We ran GGA-PBEsol on the (10-10) surface of ZrSiC2 (P63mc) (8.6 Å film) and found that its γ_surf is 1.3 J/m².